Simulation summary

Formula & Symmetry & Case & Functional & Occupied surface-state energy referenced to the valence band top [eV] & Direction-averaged surface stress (tensile positive) [N/m] \\
\hline
La3NS3 & Pnma & (001) surface, ending in half a plane of S over S & DFT-r2SCAN & 0.29 & -0.3 \\
(001) Ba$_9$Ge$_4$O surface & I4/m & Ba$_9$Ge$_4$O termination above Ba$_9$Ge$_4$O & DFT-r2SCAN & 0.10 & 0.7 \\